First-principles data

Co3Ga, (100) thin film, about 7 Å thick, with aluminum in place of the outermost gallium by PBEsol+DMFT → largest persistent d-electron local moment in the paramagnet 1.401 Bohr magnetons, highest instantaneous on-site magnetic moment of the d electrons 1.789 Bohr magnetons, mass enhancement m*/m 3.076
Na3CrCl6 (P-31c), Se substituting for Cl, 1 in 24 by PBEsol+DMFT → largest persistent d-electron local moment in the paramagnet 3.063 Bohr magnetons, highest instantaneous on-site magnetic moment of the d electrons 3.219 Bohr magnetons